First-principles data

MoTa₅N₆ (space group P6̄) by HSE06 -> E_f -1.08 eV per atom
HfGeS (space group P4/nmm) by PET-OMAD-S (machine-learned potential) -> E_f -1.18 eV per atom